Simulation summary

r²SCAN run on InGaZnO₄ (amorphous, quench rate = 270 K/ps), O atom (bonded to 2 In and 1 Ga at 1.84 to 2.29 Å), quenched structure 6, no defects (remark: such values missed their lab check; a learned potential made the glass) finished: ¹⁷O QCC (C_Q) = 5.91 MHz, electric field gradient asymmetry parameter = 0.63